Computed values

| Compound | Symmetry | Case | Functional | Density of states within about 0.2 eV of the Fermi energy [states/eV per atom] |
|---|---|---|---|---|
| Ca1 N2 Ta1(10$\bar{1}$0) slab | No. 166 | 5.4 Å film | HSE03+SOC | 0.278 |